Computed values

| Compound | Symmetry | Method | Result |
|---|---|---|---|
| InSn₂Bi | I4/mmm | r²SCAN+rVV10 | ε2^inter(3 eV) 3.8; ε2^inter(5 eV) 3.0 |
| Ba2AgGe3 | Fmmm | DFT (r2SCAN) | ε2^inter(3 eV) 13; ε2^inter(5 eV) 7.0 |
| YbCoGe₂ | Cmcm | DFT (r2SCAN) | ε2^inter(3 eV) 11; ε2^inter(5 eV) 9.4 |
| La₃Cu₂Zn₃ | Cmcm | DFT (r2SCAN) | ε2^inter(0.5 eV) 86; ε2^inter(0.75 eV) 65; ε2^inter(1 eV) 52; ε2^inter(1.25 eV) 37; ε2^inter(1.5 eV) 26; ε2^inter(2 eV) 19 |